RPBE//r²SCAN+rVV10 predicts that the reaction GeCl2(g) → GeCl2* (addition to dangling bonds; the Ge atom bridges the two sites) at neighbouring atoms of two dimers in one row (bare Ge and bare Ge) on clean (001) surface of silicon with 2×1 periodicity (2.36 nm² cell) (remark: not checked against measurements; a state with two lone dangling bonds may have a lower, spin-polarized form) has an energy of reaction, from isolated reactants to product of -0.46 eV.
r²SCAN+rVV10//rev-vdW-DF2 predicts that the reaction CH3CH2CH3* → CH3CH2CH2* + H* on Al/Sc-terminated Al3Sc(111) (remark: not checked against measurements) has a reaction energy with each species adsorbed separately of 0.01 eV.
rev-vdW-DF2//r²SCAN+rVV10 predicts that the reaction [C2H3O2]* + Ru(EtCp)(dmpd) → dmpd* + [C2H3O2]Ru(EtCp) (Ru(EtCp)(dmpd) = (2,4-dimethylpentadienyl)(ethylcyclopentadienyl)ruthenium) at a full inhibitor layer of acetic acid (bound by AcOH + OH* → C2H3O2* + H2O; 0.7 per nm²) on methylated amorphous SiO2 (a model of SiOCH), with 2.8 Si-CH3 and 1.4 OH per nm² (1.45 nm² cell) (remark: not checked against measurements; one patch of a glass that a learned potential made; the slab may have a lower form) has an energy change of reaction from isolated reactants to adsorbed products of 0.58 eV and a reaction energy from the separated reactants to the separated products of 1.97 eV.
RPBE//rev-vdW-DF2 gives dissociation of adsorbed cyclo[C(CH₂CH₃)(SiCl)CHCHCHCH] into cyclo[C(CH₂CH₃)(Si)CHCHCHCH]* and Cl* on Ni/Si-terminated NiSi(111) (remark: not checked against measurements; the surface itself rearranges) a reaction energy with each species adsorbed separately of -0.35 eV.
optB88-vdW//rev-vdW-DF2 gives the dissociation of adsorbed CH₂C(O)CHC(CH₂)O into adsorbed CH₂C(O)CHC(CH)O and H on Mo(321) (remark: not checked against measurements) a reaction energy with each species adsorbed separately of -0.66 eV.
r²SCAN+rVV10//rev-vdW-DF2 gives the Langmuir–Hinshelwood step AlH₃Cl* + WO₂Cl* → WHO₂Cl* + AlH₂Cl* on W(110) (remark: this method puts whole depositions too far uphill) a reaction energy with each species adsorbed separately of 0.32 eV.
r²SCAN+rVV10//rev-vdW-DF2 predicts that the reaction CH3C(O)CCHC(CCH)CH(CH)CH2* → CH3C(O)CCHC(CCH)CH(C)CH2* + H* on Ru(10-15) (remark: not checked against measurements) has a reaction energy with each species adsorbed separately of -0.32 eV.
rev-vdW-DF2 gives TaBr₅* + AlI₃* -> AlBrI₃* + TaBr₄* on Al-terminated Al₃Ta (110) (remark: this method puts whole depositions too far uphill; a bond is so stretched that an adsorbate may be little more than its pieces) a reaction energy with each species adsorbed separately of -0.57 eV.
RPBE//rev-vdW-DF2 predicts that the reaction Rh(CO)* → Rh* + CO* on Rh(111) precovered with 9.9 AlCl per nm² (1.01 nm² cell) (remark: this method puts whole depositions too far uphill; the surface itself rearranges; the layer rearranges into a higher form than its reference, and a lower one may exist; an adsorbed state may be short-lived) has a reaction energy with each species adsorbed separately of 1.54 eV.
r²SCAN on r²SCAN+rVV10 geometries predicts that the reaction Ta-N + HF → Ta-F + H-N of one molecule with one Ta-N bond in non-crystalline Ta₃N₅ (at one 2.08 Å bond picked for a low transition state, with the attacked Ta bonded to 6 N, and the leaving N to 3 Ta at angles of 90° and 100° to the bond) (remark: the same calculation in r2SCAN+rVV10 missed its lab check on reaction energies; a learned potential made the glass; the search is unsure in glasses with a metal; the molecule falls apart with no barrier; the attacked bond doesn't fully break) has a reaction energy relative to the gas-phase molecule and the pristine glass (negative = exothermic) of -1.11 eV.
RPBE//rev-vdW-DF2 gives the reaction Al(CH3CH(CH2)CH3)3* + RhCl(CO)2* → Al(CH3CH(CH2)CH3)3Cl* + Rh(CO)2* on Al/Rh-terminated RhAl(110) (remark: this method puts whole depositions too far uphill) a reaction energy with each species adsorbed separately of -0.75 eV.
r²SCAN+rVV10 predicts that the ligand transfer F* + In(CH3)3 → CH3* + InF(CH3)2, which hands CH3 to a top Hf atom (originally bonded to 5 F and 1 O) on amorphous HfO₂ with 6.7 F/nm² (1.19 nm² cell) (remark: not checked against measurements; one patch of a glass that a learned potential made; the ligand ends on another atom; the surface is metastable, as it has a lower form) has a reaction energy from the separated reactants to the separated products of 1.26 eV and an E_des of the gaseous product of 1.77 eV.